DFT results

hybrid DFT (HSE06) gives ZrNbSiC (P63mc, #186) a minimum optical phonon frequency ω_min at the Γ point (imaginary modes negative) of 96.26 cm-1.
PET-OMAD-S (machine-learned potential) predicts that CaZn2SSe2 (I-4m2, #119) has a minimum optical phonon frequency ω_min at the Γ point (imaginary modes negative) of 28.45 cm-1.
DFT-PBEsol predicts that TiTa2W3 (Amm2, #38) has a minimum optical phonon frequency ω_min at the Γ point (imaginary modes negative) of 114.1 cm-1, a total EPC strength λ of 0.530 and a mean free path le of conduction electrons at 300 K of 6.043 nm.
DFT (r2SCAN) gives TlSbF4 (C2, #5) a minimum optical phonon frequency ω_min at the Γ point (imaginary modes negative) of 43.38 cm-1.
DFT-PBEsol gives SrCa3Ge4 (Cm) (-1% uniaxial strain along [100]) a minimum optical phonon frequency ω_min at the Γ point (imaginary modes negative) of 89.27 cm-1.
MACE-MPA-0 (machine-learned potential) predicts that ordered In0.5Ga0.5AlO3 (R3m, #160) has a minimum optical phonon frequency ω_min at the Γ point (imaginary modes negative) of 95.08 cm-1.
DFT-PBEsol gives KTlI2 (R3m, #160) ([11-20] axis strained uniaxially by +4.5%) a minimum optical phonon frequency ω_min at the Γ point (imaginary modes negative) of 40.67 cm-1, a mean clamped-ion dielectric constant of 4.117 and a long-wavelength refractive index n∞ averaged over polarisation directions of 2.029.
DFT-PBEsol gives AlB3PAs3 (Pm, #6) a minimum optical phonon frequency ω_min at the Γ point (imaginary modes negative) of 51.02 cm-1.